Calculated properties

A neutral Se vacancy in KAu2PSe4 (I222) (32-atom cell) was studied in HSE06 hybrid DFT, where its calculated largest eigenvalue gap in the neighborhood of the Fermi level equals 1.824 eV and its calculated energy separation between the highest filled and lowest empty states equals 1.824 eV.